First-principles data

Formula & Symmetry & Theory & Remark & Conduction-band effective mass [m_0] \\
\hline
GeBiSbSe4 & R3m & r2SCAN+rVV10 & doubtful: the gap is so narrow that the bands may be inverted & 0.18 \\
W2CrMoO12 & Cm & DFT (LDA) & doubtful & 2.19 \\
MgCdZn4O6 & Cm & DFT (LDA) & - & 0.15 \\
PtP2SnSe6 & C2 & DFT (LDA) & - & 0.55 \\